DFT results

HISS + transition-state theory with a kT/h prefactor run on defect-free O site near the all-amorphous interface of Al2O3 on In3GaZn2O8, 2.3 Å into the amorphous In3GaZn2O8 from interface 1, total charge +1, reaction: O-H → H on another O, sought towards the channel's middle (remark: one path at one site in one model; an end point may not be fully relaxed; not checked against measurements) finished: common logarithm of the zero-point-corrected back-reaction rate in s⁻¹ at 125 °C = 1.7, common logarithm of the zero-point-corrected back-reaction rate in s⁻¹ at 400 °C = 6.5
r2SCAN + transition-state theory with a kT/h prefactor run on silicon dangling bond with two N neighbors and one O neighbor, near the interface between Si(001) and Si4O5N2, 4.1 Å into the amorphous Si4O5N2 from interface 1, total charge 0, reaction: Si-F + H2O → Si-OH + HF (remark: one path at one site in one model; an end point may not be fully relaxed; the path dips below its end; the products have a lower arrangement; not checked against measurements) finished: common logarithm of the zero-point-corrected back-reaction rate in s⁻¹ at 125 °C = 3.4, common logarithm of the zero-point-corrected back-reaction rate in s⁻¹ at 400 °C = 7.5
HSE06 + transition-state theory with a kT/h prefactor run on an O vacancy near the interface of SiO2 on the polar faces of 4H-SiC, 0.4 Å into the amorphous SiO2 from interface 2, the C face, (000-1), of 4H-SiC against SiO2, total charge +1, reaction: among the atoms of Si-H-C, a step that breaks C-H and forms C-Si and O-H (remark: one path at one site in one model; a more direct path may be much lower; the products have a lower arrangement; not checked against measurements) finished: common logarithm of the zero-point-corrected back-reaction rate in s⁻¹ at 125 °C = 10.0, common logarithm of the zero-point-corrected back-reaction rate in s⁻¹ at 400 °C = 11.4
HISS + transition-state theory with a kT/h prefactor run on threefold-coordinated Ga with a dangling bond, bonded to two As and one O, near the interface of Al2O3 on the cation-terminated In0.5Ga0.5As(001) surface, 0.5 Å into the In0.5Ga0.5As from interface 1, the upper cation-terminated (001) face of In0.5Ga0.5As against Al2O3, total charge 0, reaction: Ga-H → bare Ga + H in a nearby bond (remark: one path at one site in one model; the bonds that change differ from those named; the products have a lower arrangement; not checked against measurements) finished: common logarithm of the zero-point-corrected back-reaction rate in s⁻¹ at 125 °C = 7.1, common logarithm of the zero-point-corrected back-reaction rate in s⁻¹ at 400 °C = 9.7
HISS + transition-state theory with a kT/h prefactor run on an O vacancy near the interface of amorphous HfO2 on amorphous In3GaZn2O8, 1.2 Å into the amorphous HfO2 from interface 2, total charge +2, reaction: H in the O vacancy + H on a nearby anion → the vacancy + H2 (remark: one path at one site in one model; an end point may not be fully relaxed; may include a change elsewhere in the stack; not checked against measurements) finished: common logarithm of the zero-point-corrected back-reaction rate in s⁻¹ at 125 °C = 9.5, common logarithm of the zero-point-corrected back-reaction rate in s⁻¹ at 400 °C = 11.1
r2SCAN+rVV10 + transition-state theory with a kT/h prefactor run on regular Al-O bond near the interface between a-Al2O3 and the bixbyite-structure In2O3(001) beneath it, 2.0 Å into the amorphous Al2O3 from interface 2, total charge 0, reaction: Al-O + H2 → Al-H + H-O (remark: one path at one site in one model; may include a change elsewhere in the stack; an end point may not be fully relaxed; not checked against measurements) finished: common logarithm of the zero-point-corrected back-reaction rate in s⁻¹ at 125 °C = 7.1, common logarithm of the zero-point-corrected back-reaction rate in s⁻¹ at 400 °C = 9.7
HSE06 + transition-state theory with a kT/h prefactor run on N dangling bond (backed by two Si) near the interface of nitrided SiO2 on Si0.75Ge0.25(110) strained to Si, 0.3 Å into the amorphous SiO2 from interface 2, total charge 0, reaction: N-H → bare N + H in a nearby bond (remark: one path at one site in one model; the atom ends bonded to another, not bare; the bonds that change differ from those named; not checked against measurements) finished: common logarithm of the zero-point-corrected back-reaction rate in s⁻¹ at 125 °C = -17.2, common logarithm of the zero-point-corrected back-reaction rate in s⁻¹ at 400 °C = -4.7
HISS + transition-state theory with a kT/h prefactor run on SiO2 on (001) silicon, Si dangling bond (backed by three Si, a model of the Pb1 centre) near the interface, 0.6 Å into the Si from interface 2, total charge +1, reaction: Si-H → bare Si + H in a nearby bond (remark: one path at one site in one model; the same calculation in HSE06 missed its lab check) finished: common logarithm of the zero-point-corrected back-reaction rate in s⁻¹ at 125 °C = 3.4, common logarithm of the zero-point-corrected back-reaction rate in s⁻¹ at 400 °C = 7.5
LC-ωPBE + transition-state theory with a kT/h prefactor run on dangling bond of N3≡Ga• type near the SiO2 interface with both polar faces of Al0.25Ga0.75N, 0.6 Å into the Al0.25Ga0.75N from interface 1, the metal face, (0001), of Al0.25Ga0.75N against SiO2, total charge 0, reaction: Ga• + HCl → Ga-Cl + H (remark: one path at one site in one model; the released atom ends up bonded, not free; an end point may not be fully relaxed; may include a change elsewhere in the stack; more than one step, with one saddle converged; not checked against measurements) finished: common logarithm of the zero-point-corrected back-reaction rate in s⁻¹ at 125 °C = 2.4, common logarithm of the zero-point-corrected back-reaction rate in s⁻¹ at 400 °C = 6.9
HISS + transition-state theory with a kT/h prefactor run on defect-free O site near the all-amorphous interface of Al2O3 on InGaZnO4, 1.4 Å into the amorphous Al2O3 from interface 2, total charge +1, reaction: among the atoms of O-H, a step that breaks In-O, In-O, In-O, Zn-O, O-Al, O-H, Al-O and Al-O and forms In-O, In-O, In-O, O-Al, O-Al and O-H (remark: one path at one site in one model; a more direct path may be much lower; may include a change elsewhere in the stack; the products have a lower arrangement; not checked against measurements) finished: common logarithm of the zero-point-corrected back-reaction rate in s⁻¹ at 125 °C = -0.8, common logarithm of the zero-point-corrected back-reaction rate in s⁻¹ at 400 °C = 5.1
r2SCAN+rVV10 + transition-state theory with a kT/h prefactor run on oxygen vacancy near the a-Al2O3/a-InGa3Zn2O8 interface, 1.2 Å into the amorphous Al2O3 from interface 1, total charge 0, reaction: the O vacancy + H2 → 2 H on its cations (remark: one path at one site in one model; the products have a lower arrangement; not checked against measurements) finished: common logarithm of the zero-point-corrected back-reaction rate in s⁻¹ at 125 °C = 3.0, common logarithm of the zero-point-corrected back-reaction rate in s⁻¹ at 400 °C = 7.3
r2SCAN+rVV10 + transition-state theory with a kT/h prefactor run on oxygen vacancy near the a-ZrO2/a-SiO2 interface, 1.2 Å into the amorphous ZrO2 from interface 1, total charge 0, reaction: the O vacancy + H2 → 2 H on its cations (remark: one path at one site in one model; the bonds that change differ from those named; the H2 is bound to the site; may include a change elsewhere in the stack; not checked against measurements) finished: common logarithm of the zero-point-corrected back-reaction rate in s⁻¹ at 125 °C = -7.5, common logarithm of the zero-point-corrected back-reaction rate in s⁻¹ at 400 °C = 1.1
r2SCAN + transition-state theory with a kT/h prefactor run on silicon dangling bond with two N neighbors and one O neighbor, near the interface between Si(001) and Si2N2O, 3.5 Å into the amorphous Si2N2O from interface 1, total charge 0, reaction: Si-H + HF → Si-F + H2 (remark: one path at one site in one model; the products have a lower arrangement; not checked against measurements) finished: common logarithm of the zero-point-corrected back-reaction rate in s⁻¹ at 125 °C = -10.0, common logarithm of the zero-point-corrected back-reaction rate in s⁻¹ at 400 °C = -0.4
r2SCAN+rVV10 + transition-state theory with a kT/h prefactor run on oxygen vacancy near the a-La2O3/a-SiO2 interface, 1.8 Å into the amorphous La2O3 from interface 1, total charge 0, reaction: the O vacancy + H2 → 2 H on its cations (remark: one path at one site in one model; the products have a lower arrangement; a lower spin state wasn't relaxed; not checked against measurements) finished: common logarithm of the zero-point-corrected back-reaction rate in s⁻¹ at 125 °C = -18.7, common logarithm of the zero-point-corrected back-reaction rate in s⁻¹ at 400 °C = -5.6
r2SCAN+rVV10 + transition-state theory with a kT/h prefactor run on regular Si-O bond near the interface of SiO2 on Si0.5Ge0.5(001) strained to Si, 0.6 Å into the Si0.5Ge0.5 from interface 1, total charge 0, reaction: Si-O + H2 → Si-H + H-O (remark: one path at one site in one model; not checked against measurements) finished: common logarithm of the zero-point-corrected back-reaction rate in s⁻¹ at 125 °C = 6.3, common logarithm of the zero-point-corrected back-reaction rate in s⁻¹ at 400 °C = 9.2
HISS + transition-state theory with a kT/h prefactor run on an N dangling bond (backed by two Si) near the interface of Si3N4 on the polar faces of GaN, 2.4 Å into the amorphous Si3N4 from interface 2, the N face, (000-1), of GaN against Si3N4, total charge 0, reaction: N-H + H′2 → N-H′ + HH′ (remark: one path at one site in one model; an end point may not be fully relaxed; more than one step, with one saddle converged; not checked against measurements) finished: common logarithm of the zero-point-corrected back-reaction rate in s⁻¹ at 125 °C = -2.2, common logarithm of the zero-point-corrected back-reaction rate in s⁻¹ at 400 °C = 4.2